Simulation summary

Crystal, System, Functional, Remark, Result
amorphous Al2O3 with 7.2 OH per nm², "reaction C5H7O2* + H* → Hacac at a full inhibitor layer of acetylacetone (enol) (bound by Hacac + OH* → C5H7O2* + H2O; 3.6 per nm²), 1.11 nm² cell", transition-state theory on rev-vdW-DF2//r2SCAN+rVV10, r2SCAN+rVV10 missed its lab check on layers' densities and losses; one patch of a glass that a learned potential made; the loss may only thin the layer; the slab has a lower form, "log10 of the net rate per site in s⁻¹ at 150 °C, ignoring competing reactions 0.4; log10 of the net rate per site in s⁻¹ at 250 °C, ignoring competing reactions 2.9; log10 of the net rate per site in s⁻¹ at 350 °C, ignoring competing reactions 4.6; log10 of the net rate per site in s⁻¹ at 450 °C, ignoring competing reactions 5.8"
amorphous SiO2 with 4.1×10¹⁴ OH/cm², "reaction [CH3O3S]* + HfCp(NMe2)3 → NMe2* + [CH3O3S]Hf(C5H5)(NMe2)2 (HfCp(NMe2)3 = (cyclopentadienyl)tris(dimethylamido)hafnium) at a full inhibitor layer of methanesulfonic acid (bound by MeSO3H + OH* → CH3SO3* + H2O; 3.4 per nm²), less one molecule per cell,, 1.45 nm² cell, gas at 10 Pa", transition-state theory on optB88-vdW//r2SCAN+rVV10, not checked against measurements; one patch of a glass that a learned potential made; the slab has a lower form; with estimated vibrations, log10(k/s⁻¹) from the adsorbed state at 250 °C 0.8
electron-induced heterolytic cleavage TeOF4 → TeF4⁺ + O⁻ in the gas phase, -, B2GP-PLYP-D3(BJ)//ωB97X-D3(BJ), not checked against measurements, 0 K thermochemical threshold energy 12.56 eV
rutile TiO2 codoped with 2 Al_Ti and 2 Ta_Ti per 8 f.u., "lowest arrangement found, stress-free, space group Imma, the ideal rutile cell's axes a ≤ b", r2SCAN+rVV10, this method missed its lab check; undoped rutile TiO2 comes out much too soft, ω_soft (E ∥ a) 118 cm^-1; soft-mode frequency (E ∥ b) 118 cm^-1; soft TO mode frequency for E ∥ c 127 cm^-1; fraction of the a-axis ionic permittivity due to the soft mode 0.46; soft-mode fraction of the ionic dielectric constant along b 0.46; soft-mode fraction of the ionic dielectric constant along c 0.54
gas-phase negative ion formation via e⁻ + PHBr2 → PBr2 + H⁻, -, PBE0-D3(BJ)//ωB97X-D3(BJ), not checked against measurements, 0 K thermochemical threshold energy 2.32 eV
amorphous HfO2 with 6.7×10¹⁴ OH/cm², "reaction O-H* + HfCp2Cl2 → O-Hf(C5H5)Cl2* + CpH (HfCp2Cl2 = dichlorobis(cyclopentadienyl)hafnium) at a full inhibitor layer of acetylacetone (enol) (bound by Hacac + OH* → C5H7O2* + H2O; 3.3 per nm²), less one molecule per cell,, 1.19 nm² cell, gas at 10 Pa", transition-state theory on ωB97M-V//r2SCAN+rVV10, "not checked against measurements; from a constrained structure, not a true saddle; one patch of a glass that a learned potential made; with estimated vibrations", "log10 of the net rate per site in s⁻¹ at 150 °C, ignoring competing reactions -26.7; log10 of the net rate per site in s⁻¹ at 250 °C, ignoring competing reactions -22.0; log10 of the net rate per site in s⁻¹ at 350 °C, ignoring competing reactions -18.8"
zinc-blende boron nitride, "W-for-B substitution, charge +1, 2 unpaired electrons, no free-carrier scattering, 1e20 defects/cm³", HSE06 (partly with r2SCAN force constants) + T-matrix and Boltzmann transport, "the same calculation in r2SCAN missed its lab check on dopants that give free carriers; the defect's scattering is probably a little low; leaves out scattering by the defect's spin or reorientation; from a small supercell, whose images affect the defect strongly", mean inverse phonon lifetime at 3 THz from defect-induced force-constant changes alone 0.61 ns⁻¹; mean inverse phonon lifetime at 4 THz from defect-induced force-constant changes alone 2.2 ns⁻¹; mean inverse phonon lifetime at 6 THz from defect-induced force-constant changes alone 19 ns⁻¹; mean inverse phonon lifetime at 8 THz from defect-induced force-constant changes alone 180 ns⁻¹; mean inverse phonon lifetime at 12 THz from defect-induced force-constant changes alone 180 ns⁻¹; mean inverse phonon lifetime at 16 THz from defect-induced force-constant changes alone 130 ns⁻¹
pristine W(110) compared to a-SiO2 with a surface OH density of 4.1 per nm², "initial uptake of tricarbonyl(trimethylenemethane)ruthenium after the inhibitor acetylacetone (enol) (100 Pa; a full layer wherever it stays), precursor at 10 Pa", transition-state theory on r2SCAN+rVV10 (no better than guessing on published processes), "this method missed its lab check on sticking probabilities; first steps on ideal surfaces, not a film's selectivity; one patch of a glass that a learned potential made; the reference surface relaxed to a lower form; the slab has a lower form; this approach missed its lab check on selectivity; uptake on W(110) is rough", orders of magnitude by which uptake on W(110) is faster than on SiO2 at 150 °C -23.9